Calculated properties

Calculations on a Cl atom (bonded to Si of the surface) of reacted SiCl4 (split into Cl3Si (on Si) and Cl (on Si)) on bare Si(100), with buckled dimers (p(2×2)) (coverage 0.85 per nm²) with HSE06 ΔSCF on r2SCAN+rVV10 geometries (remark: its lab check passed, but had no case like this; other products may be lower) yield a binding energy E_b of the chlorine 2p3/2 level with respect to the vacuum level of the surface without adsorbates (calibrated to one measured line) of 203.93 eV. With HSE06 ΔSCF on r2SCAN+rVV10 geometries, we obtain for a Cl atom (bonded to Ti; accepting an H bond from O; one of 4 alike) of intact adsorbed TiCl4 on hydroxylated α-Al2O3(0001), with 15.3 bridging OH per nm² (coverage 0.73 per nm²) (remark: its lab check passed, but had no case like this) a binding energy E_b of the chlorine 2p3/2 level with respect to the vacuum level of the surface without adsorbates (calibrated to one measured line) of 201.87 eV. With r2SCAN ΔSCF on r2SCAN+rVV10 geometries, we obtain for a Cl atom (in CH3AlCl; bonded to Al, and to Ru of the surface) of reacted AlMeCl2 (split into CH3AlCl (on Ru) and Cl (on Al and Ru)) on bare RuAl(110) (coverage 1.00 per nm²) (remark: its lab check passed, but had no case like this; other products may be lower) a Cl 2p3/2 core-level binding energy relative to E_F (calibrated against one experimental peak) of 198.67 eV. Calculations on a Cl atom (bonded to Al, and to Mo of the surface) of intact adsorbed AlCl3 on clean Mo(110) (adsorbed at a surface density of 0.89 × 10¹⁴ per cm²) with r2SCAN ΔSCF on r2SCAN+rVV10 geometries (remark: its lab check passed, but had no case like this; at best metastable, as a reacted form is lower) yield a Cl 2p3/2 core-level binding energy relative to E_F (calibrated against one experimental peak) of 198.93 eV.